At the rev-vdW-DF2 level, O* on Ir(211) with 9.1 pre-adsorbed CO* per nm² (A = 1.09 nm²) shows a net Bader charge of the adsorbate of -0.71 e, a ΔΦ_ads of 0.00 eV and a maximum harmonic vibrational wavenumber of the adsorbate of 592 1/cm.
At the rev-vdW-DF2 level, CH3 adsorbed on Rh(111) with an F precoverage of 11.9 nm⁻² (A = 1.01 nm²) shows a net Bader charge of the adsorbate of 0.16 e, a ΔΦ_ads of -0.29 eV and a maximum harmonic vibrational wavenumber of the adsorbate of 3080 1/cm.